First-principles data

SevenNet-0+D3(BJ) (machine-learned potential) gives ordered Al0.5In1.5O3 (R3, No. 146) an elastic stiffness coefficient c44 of 62.73 GPa, a Poisson's ratio (Voigt–Reuss–Hill average) of 0.324, a longitudinal sound speed in the polycrystalline material of 6.208 km/s, an aggregate shear-wave velocity VS of 3.170 km/s and a Debye temperature (elastic) of 464.6 K.
PET-OMat-S (machine-learned potential) gives lithium aluminum disulfide (LiAlS2) (R-3m, No. 166) an elastic stiffness coefficient c44 of 29.28 GPa, a Poisson's ratio (Voigt–Reuss–Hill average) of 0.220, a longitudinal sound speed in the polycrystalline material of 6.978 km/s, an aggregate shear-wave velocity VS of 4.180 km/s and a Debye temperature (elastic) of 546.2 K.
PET-MAD-S 1.6 (machine-learned potential) gives ZrTi2Hf2N5 (R3m) an elastic stiffness coefficient c44 of 180.1 GPa, a Poisson's ratio (Voigt–Reuss–Hill average) of 0.250, a longitudinal sound speed in the polycrystalline material of 6.694 km/s, an aggregate shear-wave velocity VS of 3.863 km/s and a Debye temperature (elastic) of 575.7 K.
rigid-ion Morse (force field) gives Ba2ZrSnO6 (P4/mmm) an elastic stiffness coefficient c44 of 89.48 GPa.